Calculated properties

When an O atom (in a molecule with no bond to the surface; bonded to H and C; accepting 2 H bonds from O, donating an H bond to O) of intact adsorbed iPrOH on α-cristobalite SiO2(101) with 4.9 Q³ silanols/nm² (adsorption density 0.61 nm⁻²) is calculated with r²SCAN ΔSCF on r²SCAN+rVV10 geometries (remark: not checked against measurements), the core-level O 1s binding-energy shift (relative to O bonded to H and C in gaseous iPrOH) is 0.13 eV, the initial-state part of the O 1s shift (relative to O bonded to H and C in gaseous iPrOH) is 1.36 eV and the final-state (screening) part of the O 1s shift (relative to O bonded to H and C in gaseous iPrOH) is -1.23 eV.
We ran r²SCAN+rVV10 on a Si atom (in Cl3Si; bonded to 3 Cl, and to Cu of the surface) of reacted SiCl4 (split into Cl3Si (on Cu) and Cl (on Cu)) on clean Cu(111) surface (adsorption density 1.14 nm⁻²) (remark: other products may be lower) and found that its d_min(Si–Cl) is 2.07 Å, its maximum bond distance r_max(Si–Cl) is 2.13 Å, its adsorbate–surface Si–Cu bond length is 2.22 Å and its vertical position with respect to the top non-H surface atom prior to adsorption is 2.1 Å.
When a free-standing (111) film of 3 cation layers cut from monoclinic (P21/c) ZrO2 (with 4 H2O taken up on each face per 49 Å² cell) is calculated with r²SCAN on r²SCAN+rVV10 geometries (remark: the same calculation in r2SCAN+rVV10 missed its lab check), the surface energy σ (mean of both faces, relative to the crystal and free H2O at 0 K) is -0.20 J/m² and the total-energy change on adsorption per H2O added to the pristine slab (negative if stabilizing) is -1.174 eV.
We ran r²SCAN+rVV10 on SiH2(NEt2)2 adsorbed on Ru(0001), with a quarter layer of O in hcp hollows (2×2) (0.57 intact molecules per nm²) (remark: partly dissociated, with a bond stretched by over 18%; at best metastable, as a reacted form is lower in r2SCAN+rVV10; a bond of the surface opens) and found that its shortest adsorbate–surface Si–Ru distance is 2.31 Å, its shortest adsorbate–surface N–Ru distance is 2.42 Å, its shortest adsorbate–surface H–Ru distance is 1.65 Å, its largest change in Si-H bond length on adsorption is 0.277 Å, its largest change in Si-N bond length on adsorption is 0.090 Å and its largest change in C-N bond length on adsorption is 0.034 Å.
When a pair of substitutional manganese (replacing aluminum) and interstitial nitrogen atoms in Al in Fm-3m, No. 225 (108-site cell, 1.93 Å separation, no common host neighbours, N with 3 Al neighbours) is calculated with r²SCAN, the relaxation volume difference ΔΩ_rel (pair minus sum of isolated defects) is 1.7 Å^3, the largest displacement among the host lattice atoms is 0.13 Å, the q_Bader(Mn) is -0.04 e, the shortest manganese-aluminum distance is 2.69 Å, the off-center displacement of Mn is 0.16 Å and the q_Bader(N) is -2.22 e.
When wurtzite AlN with 16.7% Zn and 16.7% Hf on the cation sublattice (single-domain, fully relaxed Al32Zn8Hf8N48 supercell, one special quasi-random structure) is calculated with HSE06 (remark: not checked against measurements), the stiffness tensor element c11 is 320 GPa, the stiffness tensor element c12 is 142 GPa, the stiffness tensor element c13 is 122 GPa, the stiffness tensor element c33 is 259 GPa and the stiffness tensor element c44 is 97 GPa.
We ran r²SCAN on a C_i center in Rh in Fm-3m, No. 225 (most stable position, C coordination: 6 Rh) (remark: rough, from a coarse k-mesh) and found that its trace of the relaxation volume tensor is 8.4 Å^3.
When an O atom (bonded to C) of gaseous formaldehyde (HCHO) (gas phase, single molecule) is calculated with PBEsol ΔSCF on r²SCAN+rVV10 geometries, the O 1s XPS binding energy on the vacuum scale with single-line experimental calibration is 539.61 eV and the O 1s core-level shift with respect to O bound to 2 H atoms in gaseous H2O is -0.29 eV.
We ran r²SCAN ΔSCF on r²SCAN+rVV10 geometries on an O atom (bonded to H and C; donating an H bond to O) of intact adsorbed HCOOH on clean amorphous InGaZnO4 surface (adsorption density 0.86 nm⁻²) (remark: not checked against measurements; one small patch, and a learned potential made the glass; at best metastable, as a reacted form is lower) and found that its ΔBE(O 1s) vs. O bonded to H and C in HCOOH(g) is -0.96 eV, its initial-state part of the O 1s shift (relative to O bonded to H and C in gaseous HCOOH) is 0.82 eV and its final-state (screening) part of the O 1s shift (relative to O bonded to H and C in gaseous HCOOH) is -1.78 eV.
We ran GGA-PBEsol on a 3-atom In cluster on Si(111), with one H on each top Si atom (unreacted with the surface) (remark: the same calculation in r2SCAN+rVV10 missed its lab check; rests on an intact structure that is metastable against reacting with the surface) and found that its energy of the heaped or upright form less the flat-lying form is 0.36 eV.
When the Ni2Si (102) surface in Pnma, No. 62 (outer planes as cut: Ni/Ni2/Ni/Ni at depths of 0.0/0.5/0.7/0.8 Å, axes: 5.0 × 3.7 × 7.0 Å) is calculated with RPBE//rev-vdW-DF2 (remark: not checked against measurements), the surface energy σ (at mid-range chemical potentials) is 2.22 J/m².
When cyclo[C(CHCH3)CHCHCHCH] adsorbed on Al-terminated RuAl(100) is calculated with detailed balance with unit sticking on r²SCAN+rVV10//rev-vdW-DF2 (remark: the same calculation in rev-vdW-DF2 missed its lab check on binding energies), the base-10 logarithm of the desorption rate constant in s⁻¹ at 200 °C is -9.1, the base-10 logarithm of the desorption rate constant in s⁻¹ at 300 °C is -4.3 and the base-10 logarithm of the desorption rate constant in s⁻¹ at 400 °C is -0.9.